formula  symmetry  case  method  D(E) averaged from about 0.4 eV below to about 0.4 eV above EF [states/eV per atom]
φ-In2Ag  I4/mcm, No. 140  Hf_In center, 1-in-16 replacement  r²SCAN  0.405